Simulation summary

Formula & Space group & Case & Method & Result \\
\hline
ordered Ga$_{0.4}$Al$_{0.6}$P$_{0.5}$Sb$_{0.5}$ & P1, No. 1 & neutral $\mathrm{Va_{P}}$ defect (site 1 of 5), 40-atom supercell & TM & calculated occupied-unoccupied gap 0.000 eV \\
PdNi$_{4}$Cu$_{4}$ & I4/mmm, No. 139 & (001) surface plane, 5.3 Å slab & HSEsol & work function 4.42 eV \\